Computed values

Q: What does r²SCAN+D3(BJ) give for Y2ScGaN4 (C2/m, #12)?
A: The theoretical Eg^dir is 1.737 eV.

Task: estimate the r2SCAN meta-GGA result for the (0001) ScZr3In3 surface (P63/m, #176) (4.9 Å thick).
Answer: work function 4.05 eV

Q: What does r²SCAN+rVV10+SOC give for the (010) surface of Ca2GeS4 (Fddd) (12.1 Å film)?
A: The ionisation energy is 6.32 eV.

Q: What does DFT (PBEsol) give for scandium at the zirconium position (ScZr) in ZrCo2Al (Fm-3m, #225) (1 in every 8 substituted)?
A: The unit cell dimension a is 5.983 Å, the ⟨dNN⟩ (dopant site, 8-fold coordination) is 2.594 Å and the lattice volume change on a per-atom basis is -0.625 %.

Task: estimate the vdW-DF-cx result for Rh5Co7 (P3m1, #156).
Answer: average DOS within approximately ±0.4 eV of the Fermi level 1.269 states/eV per atom, spin polarisation near the Fermi level -11.56 % and maximum atom-resolved spin moment 1.838 μ_B

Q: What does r2SCAN meta-GGA give for P substituting for Sb (site 1 of 3) in In7AlAs5Sb3 (Pm) (1 in 6)?
A: The theoretical gap between the highest occupied and lowest unoccupied levels is 0.000 eV.

Task: estimate the SOGGA result for the (100) BaSr8Ca4 surface (I4/m, #87) (7.4 Å thick).
Answer: work function 2.60 eV

Q: What does r²SCAN-L give for hafnium at the titanium position (HfTi) (6-fold site) in Ti5CuSb2 (I4/mcm, #140) (5% Hf-doped)?
A: The average DOS within approximately ±0.4 eV of the Fermi level is 1.145 states/eV per atom.

Task: estimate the DFT-LDA result for the (001) TaIrSi surface (Pnma, #62) (14.5 Å thick) (remark: doubtful: it includes the strain energy of another functional's geometry).
Answer: surface formation energy 3.28 J m⁻²

Task: estimate the r2SCAN meta-GGA result for In substituting for Sn (next to 2 Ge, 1 Si and 1 Sn) in Sn3Ge4Si5 (Cm) (1 in 6).
Answer: ΔE_sub 0.10 eV

Q: What does optB86b-vdW give for a slab model of the (10-10) surface of CoAuSn4 (~8 Å thick ({211} of the parent cubic lattice))?
A: The theoretical band-gap energy is 0.00 eV.

Q: What does HSE06 hybrid DFT give for AuGaTe2 (I-42d)?
A: The theoretical band-gap energy is 0.20 eV.

Q: What does DFT (PBEsol) give for the (100) HfRhSi surface (Pnma, #62) (12.9 Å thick)?
A: The surface formation energy is 2.81 J m⁻².

Q: What does EV93 give for the (100) RbLiO surface (Pnma, #62) (9.7 Å thick)?
A: The theoretical band-gap energy is 0.45 eV.

Q: What does vdW-DF-cx give for a (110) film of NiFe (about 10 Å thick ({110} on the underlying cubic axes), with Mo for the outermost Fe)?
A: The work function is 3.80 eV.

Q: What does HSE06 hybrid DFT give for SrCa8Sb6 (R-3, #148)?
A: The theoretical widest gap in the density of states around EF is 1.577 eV and the theoretical gap between the highest occupied and lowest unoccupied levels is 1.577 eV.

Q: What does r2SCAN meta-GGA give for AgCuF6 (C2, #5)?
A: The unit cell dimension a is 4.863 Å, the cell parameter along the b axis is 8.420 Å, the lattice constant c is 4.693 Å, the density ρ is 4.933 g/cm³ and the avg. NN distance rNN is 1.904 Å.

Task: estimate the DFT (PBEsol) result for cadmium at the zinc position (CdZn) in CaZn2GaAl (I-4m2, #119) (1 in every 10 substituted).
Answer: ΔE_sub 0.36 eV

Q: What does WC give for the (010) ZnGePAs surface (Cc, #9) (15.7 Å thick)?
A: The theoretical Eg^dir is 0.997 eV.

Q: What does BEEF-vdW give for the (001) Ag4SnSe5 surface (I4/m, #87) (8.2 Å thick) (remark: doubtful: it includes the strain energy of another functional's geometry)?
A: The surface formation energy is 0.34 J m⁻².

Task: estimate the r²SCAN+D3(BJ) result for a neutral N vacancy (site 2 of 7) in YSc5InN7 (Cm) (28-atom cell, from the pure elements).
Answer: E_f 3.40 eV

Task: estimate the WC result for a slab model of the (10-11) surface of Ti2Ta (~9 Å thick).
Answer: work function 4.54 eV

Task: estimate the DFT (PBEsol) result for a neutral missing bromine atom (VBr) in a sheet of YHBrI (36-atom host supercell) (remark: doubtful).
Answer: ionisation energy 4.02 eV

Task: estimate the DFT (PBEsol) result for silver at the palladium position (AgPd) in ScPdNi2 (P4/mmm, #123) (1 in every 8 substituted).
Answer: average DOS within approximately ±0.4 eV of the Fermi level 0.935 states/eV per atom and maximum atom-resolved spin moment 0.189 μ_B